compound; system; method; remark; result
a-Ti36Al54N10; generated by melt quenching; DFT (PBEsol); a learned potential made the glass; "shortest distance from N to the nearest N 2.53 Å; shortest distance from N to the nearest Ti 1.92 Å; shortest distance from N to the nearest Al 1.91 Å; shortest distance from Ti to the nearest Ti 2.44 Å; shortest distance from Ti to the nearest Al 2.51 Å; shortest distance from Al to the nearest Al 2.48 Å"
a-Ta72Ti18N10; generated by melt quenching; DFT (PBEsol); a learned potential made the glass; "shortest distance from N to the nearest N 2.58 Å; shortest distance from N to the nearest Ti 1.94 Å; shortest distance from N to the nearest Ta 2.02 Å; shortest distance from Ti to the nearest Ti 2.53 Å; shortest distance from Ti to the nearest Ta 2.50 Å; shortest distance from Ta to the nearest Ta 2.46 Å"
a-Ti30Al45N25; generated by melt quenching; DFT (PBEsol); "its elements have begun to separate, so it may depend on the cell's size; a learned potential made the glass"; "shortest distance from N to the nearest N 2.47 Å; shortest distance from N to the nearest Ti 1.87 Å; shortest distance from N to the nearest Al 1.82 Å; shortest distance from Ti to the nearest Ti 2.64 Å; shortest distance from Ti to the nearest Al 2.53 Å; shortest distance from Al to the nearest Al 2.48 Å"
a-Ir36Ta54N10; generated by melt quenching; DFT (PBEsol); "not fully relaxed; a learned potential made the glass"; "shortest distance from N to the nearest N 2.37 Å; shortest distance from N to the nearest Ir 2.04 Å; shortest distance from N to the nearest Ta 1.98 Å; shortest distance from Ir to the nearest Ir 2.53 Å; shortest distance from Ir to the nearest Ta 2.43 Å; shortest distance from Ta to the nearest Ta 2.66 Å"
amorphous Ti45Al30N25; melt-quenched; DFT (PBEsol); a learned potential made the glass; "shortest distance from N to the nearest N 2.50 Å; shortest distance from N to the nearest Al 1.90 Å; shortest distance from N to the nearest Ti 1.89 Å; shortest distance from Al to the nearest Al 2.45 Å; shortest distance from Al to the nearest Ti 2.49 Å; shortest distance from Ti to the nearest Ti 2.54 Å"
a-Mo36Si54N10; generated by melt quenching; DFT (PBEsol); a learned potential made the glass; "shortest distance from N to the nearest N 2.43 Å; shortest distance from N to the nearest Mo 1.92 Å; shortest distance from N to the nearest Si 1.70 Å; shortest distance from Mo to the nearest Mo 2.48 Å; shortest distance from Mo to the nearest Si 2.33 Å; shortest distance from Si to the nearest Si 2.31 Å"
a-Ti45C30N25; generated by melt quenching; DFT (PBEsol); "some light atoms bonded to each other; a learned potential made the glass"; "shortest distance from N to the nearest N 2.37 Å; shortest distance from N to the nearest C 1.32 Å; shortest distance from N to the nearest Ti 1.85 Å; shortest distance from C to the nearest C 1.34 Å; shortest distance from C to the nearest Ti 1.96 Å; shortest distance from Ti to the nearest Ti 2.57 Å"
a-Ru36W54N10; generated by melt quenching; DFT (PBEsol); a learned potential made the glass; "shortest distance from N to the nearest N 2.47 Å; shortest distance from N to the nearest Ru 1.93 Å; shortest distance from N to the nearest W 1.95 Å; shortest distance from Ru to the nearest Ru 2.41 Å; shortest distance from Ru to the nearest W 2.36 Å; shortest distance from W to the nearest W 2.50 Å"
a-Ir30Ta45N25; generated by melt quenching; DFT (PBEsol); a learned potential made the glass; "shortest distance from N to the nearest N 2.45 Å; shortest distance from N to the nearest Ir 2.06 Å; shortest distance from N to the nearest Ta 1.92 Å; shortest distance from Ir to the nearest Ir 2.47 Å; shortest distance from Ir to the nearest Ta 2.43 Å; shortest distance from Ta to the nearest Ta 2.54 Å"